DFT results

Formula & System & Theory & Remark & Quadrupole coupling C_Q of ¹⁷O [MHz] \\
\hline
amorphous phase of InGaZnO$_4$ (270 K/ps quench) & O atom (bonded to 2 Ga and 1 Zn; 2.28 Å from the defect) at an O vacancy holding one H (charge -1; as H on metal; the missing O was bonded to 2 In, 1 Ga and 1 Zn; nearest metals In at 1.9 Å, Ga at 1.9 Å, Zn at 2.0 Å, In at 2.7 Å and Ga at 3.6 Å) & LAK on r2SCAN geometries & such values missed their lab check; a learned potential made the glass; it may ionize in a larger cell; metals trap two of the electrons, and in HSE06 such forms are almost never as stable as charge +1; the sign means little, as η is near 1 & 4.36 \\